DFT results

| Compound | Symmetry | System | Method | Remark | Maximum zone-center phonon frequency (no LO-TO splitting) [1/cm] |
|---|---|---|---|---|---|
| LiRb2CsF4 | Imm2 | - | PET-MAD-S 1.6 (machine-learned potential) | without LO-TO splitting | 374 |
| SnMnSr2O6 | I4/m | -1.2% (001) biaxial strain | PBEsol | without LO-TO splitting | 770 |